First-principles data

DFT (r2SCAN) gives Sn on Si's site next to interstitial H in alpha-quartz SiO2 [P3221] (net spin 0 μB at charge +1 and 1 μB at charge 0) (remark: this method missed its lab check) a transition level ε(0/1+) measured from the VBM of 3.32 eV and a transition level ε(0/1+) measured down from the CBM of 3.28 eV.
DFT (LDA) gives cubic (zinc blende) Al0.67Sc0.33N with 8.33% cation substitution by Ti and 8.33% anion substitution by C (stress-free, one quasi-random Al28Sc16Ti4C4N44 cell) (remark: not checked against measurements) a lattice constant a of 4.525 Å.
DFT (r2SCAN) gives the •Ga≡N3 defect near the interface of SiO2 on polar-face Al0.25Ga0.75N (0.6 Å into the Al0.25Ga0.75N from interface 1, the metal face, (0001), of Al0.25Ga0.75N against SiO2, total charge 0, reaction: among the atoms of Ga• + H2S, a step that breaks Ga-O and S-H and forms Al-S, Ga-O and O-H) (remark: one path at one site in one model; a more direct path may be much lower; not checked against measurements) an ETS relative to neutral DB + H2S(g) of 0.73 eV.
BEEF-vdW on rev-vdW-DF2 geometries predicts that an ordered monolayer of the phosphonic acid C10H6F17O3P (R-PO(OH)2 → RPO3H* + H*, R = 1H,1H,2H,2H-perfluorodecyl, H* on a surface anion) on pristine AlN(10-10) (3.24 molecules per nm², 1 per cell) (remark: not checked against measurements; protons moved, so the layer isn't quite the equation's product) has a grafting energy per molecule from the vapour onto the ungrafted surface (favourable when negative) of -7.23 eV.
hybrid DFT (HSE06) gives P at an interstitial site (P_i) in gallium(III) arsenide (GaAs) (charge -1) (remark: from a small supercell, whose images affect the defect strongly) a d(P–Ga) for the 3rd nearest Ga atom of 3.02 Å, a P–Ga bond-stretching force constant k (3rd closest Ga atom) of 1.0 eV/Å², a distance between P and its 2nd closest neighboring As atom of 3.07 Å, a radial P–As force constant kr (2nd closest neighbouring As atom) of 1.5 eV/Å², a d(P–As) for the 3rd nearest As atom of 3.23 Å and a P–As bond-stretching force constant k (3rd closest As atom) of 1.4 eV/Å².
DFT (r2SCAN) predicts that a Zn atom (bonded to 5 O; 3.30 Å from the defect) at an O vacancy (charge +2; the missing O was bonded to 2 In and 1 Zn; nearest metals In at 2.3 Å, In at 2.5 Å, Zn at 2.8 Å, Ga at 2.9 Å and Ga at 3.0 Å) in non-crystalline In–Ga–Zn oxide with [In]:[Ga]:[Zn] = 2:1:3 (remark: such values missed their lab check; a learned potential made the glass) has a ⁶⁷Zn quadrupole coupling constant (C_Q) of 35.2 MHz and an EFG tensor asymmetry of 0.24.
DFT (r2SCAN) gives an ordered alloy with Li substituting for 1 of 16 Ru atoms in ruthenium metal (Ru) [#194] (neutral Ru15Li cell of symmetry P-6m2, in tension along [0001], other stresses relaxed) (remark: run without spin, though a magnetic state lies lower at the highest stress) a length of the most stretched Ru–Ru bond at 0% tensile strain of 2.637 Å, a length of the most stretched Ru–Ru bond at 1% tensile strain of 2.654 Å, a length of the most stretched Ru–Ru bond at 2.5% tensile strain of 2.681 Å, a length of the most stretched Ru–Ru bond at 5% tensile strain of 2.736 Å, a length of the most stretched Ru–Ru bond at 7.5% tensile strain of 2.825 Å and a length of the most stretched Ru–Ru bond at 10% tensile strain of 2.939 Å.
hybrid DFT (HSE06) predicts that O at an interstitial site in amorphous In-Zn oxide (In:Zn = 5:1 at. ratio) (at a site where it rests at charge 0 as a peroxide ion, with O bonded to In at 2.19 Å, In at 2.20 Å, In at 2.64 Å, and O bonded to In at 2.13 Å, In at 2.29 Å, Fermi level at the conduction band minimum, against ½O2) (remark: a learned potential made the glass; not checked against measurements, and a related check on crystals missed; a single hole may be bound too weakly; one site in one model; a lower form of another sort isn't counted) has a defect formation energy, q = -1 of 0.62 eV.
RPBE ΔSCF on r²SCAN+rVV10 geometries predicts that a C atom (bonded to 3 H and C) of intact adsorbed HNEtMe on bare (111)-oriented iridium surface (coverage 0.98 per nm²) (remark: its lab check passed, but had no case like this) has a C 1s binding energy (referenced to the Fermi level, calibrated to one measured line) of 284.49 eV.
r²SCAN on r²SCAN+rVV10 geometries gives a surface O atom (bonded to Ti, and to Zr of the adsorbate; 0.5 Å below the adsorbate-free surface's top heavy atom) beside the adsorbed product of the step O-H* + ZrCl4 → O-ZrCl3* + HCl on hydroxylated anatase TiO2(001), with 4.7 terminal OH per nm² (coverage 0.78 per nm²) (remark: the real surface's full reconstruction is left out; the product may have lower forms) an atoms-in-molecules (AIM) charge on O in the ground state of -1.15 e and an atoms-in-molecules (AIM) charge on O with the core vacancy present and its charge counted of -0.72 e.
r²SCAN+rVV10 gives tungsten disulphide (WS2) [#194] (2H polytype, in shear on (0001) along [1-100], other stresses relaxed) a gap between the layers (at 0% shear strain) of 3.117 Å, a gap between the layers (at 1.4% shear strain) of 3.119 Å, a gap between the layers (at 2.4% shear strain) of 3.127 Å, a gap between the layers (at 3% shear strain) of 3.133 Å, a gap between the layers (at 3.5% shear strain) of 3.135 Å and a gap between the layers (at 4.4% shear strain) of 3.152 Å.
transition-state theory on r²SCAN+rVV10 gives the reaction O-H* + GaMe3 → O-GaMe2* + CH4 (first ligand exchange) on hydroxylated wz-ZnO(10-10) surface bearing 3.0 terminal and 3.0 bridging OH plus 3.0 H2O per nm² (1.34 nm² cell) (remark: this method missed its lab check on barriers) a log10 of the gas-surface reaction rate in s⁻¹ per free site at a reactant gas pressure of 1 Torr and 200 °C of 4.0, a log10 of the gas-surface reaction rate in s⁻¹ per free site at a reactant gas pressure of 1 Torr and 300 °C of 3.4, a log10 of the gas-surface reaction rate in s⁻¹ per free site at a reactant gas pressure of 1 Torr and 400 °C of 2.9, a log₁₀ of the first-order rate constant for reaction from the adsorbed state, in s⁻¹, at 100 °C of 4.7, a log₁₀ of the first-order rate constant for reaction from the adsorbed state, in s⁻¹, at 200 °C of 6.5 and a log₁₀ of the first-order rate constant for reaction from the adsorbed state, in s⁻¹, at 300 °C of 7.6.
HSE06 on r²SCAN+rVV10 geometries predicts that a bilayer of PtSSe (Se-Pt-S from the bottom) on PtSSe (S-Pt-Se from the bottom) in AbC AbC stacking (sites lettered from the bottom, anions in capitals) (remark: not checked against measurements) has a VBM energy at 0.23 of the way from Γ to K, with the vacuum level above the slab set to zero of -6.586 eV, a proportion of the valence-band-edge state localised in layer 1 from the bottom of 50 %, a proportion of the valence-band-edge state localised in layer 2 from the bottom of 50 %, a CBM with respect to the top-surface vacuum level (at 0.50 of the distance from Γ to M) of -4.902 eV, a CBM weight on layer 1 from the bottom of 50 % and a CBM weight on layer 2 from the bottom of 50 %.
DFT (PBEsol) predicts that cobalt disilicide (CoSi2) [#225] (fluorite-type structure, in shear on (110) along [1-10], other stresses relaxed) (remark: the same calculation in r2SCAN missed its lab check; in r2SCAN an instability sets in before the peak) has an ideal shear strength τ_max (first peak of true stress vs. strain) of 28.5 GPa.
r²SCAN+rVV10 predicts that the band of the rock of CH3 bonded to C (mixed with the symmetric Mo-N stretch of N bonded to C and Mo; the highest in wavenumber of 5 such; one mode per cell) at the reacting site after the step Si-H* + Mo(NtBu)2(NMe2)2 → Si-Mo(NtBu)2(NMe2)* + HNMe2 on Si(100)-(2×1), with one H on each dimer atom (1.2 nm² cell) (remark: the product may have lower forms) has a harmonic frequency of 1162 cm^-1 and a harmonic band position after H → D exchange of 1038 cm^-1.
DFT (PBEsol) predicts that the [0001]-oriented step edge on the (10-10) face of cobalt (Co) [#194] (unreconstructed, terrace ending in a close pair of planes, one layer high, from the vicinal (4-1-30) surface with terraces 8.6 Å wide, second lowest-energy edge termination in PBEsol, whose least coordinated atom is Co with 5 neighbours, for the Co atom with 11 neighbours within 2.92 Å) has a displacement Δz from the ideal bulk site along the outward normal of the vicinal surface of 0.06 Å, an average bond length change relative to bulk of 0.1 %, a centroid of the occupied d-projected DOS with respect to EF of -2.18 eV and a site-resolved magnetic moment of 1.65 μB.